DFT results

free pair of neutral cobalt and bromine atoms, lowest-lying electronic state obtained
functional: scalar-relativistic r2SCAN
energy of the next electron configuration found above the lowest (0.35 Å apart): 0.55 eV
energy of the next electron configuration found above the lowest (0.4 Å apart): 0.17 eV
energy of the next electron configuration found above the lowest (0.45 Å apart): 0.30 eV
energy of the next electron configuration found above the lowest (0.5 Å apart): 0.03 eV
energy of the next electron configuration found above the lowest (1 Å apart): 0.01 eV
energy of the next electron configuration found above the lowest (1.1 Å apart): 0.67 eV